According to GFN1-xTB (tight binding), InGaAl3P5 in Imm2 (remark: without LO-TO splitting) has a highest zone-center phonon frequency of 406 cm⁻¹. At the r2SCAN level, Cd2Be2S3Se in R3m shows a static dielectric constant of 9.1. At the r2SCAN level, InGaB2N4 in I-42m (remark: without LO-TO splitting) shows a highest zone-center phonon frequency of 908 cm⁻¹. According to r²SCAN+SOC, PtRh3 in Pmm2 has a volume of 14.2 Å³ per atom.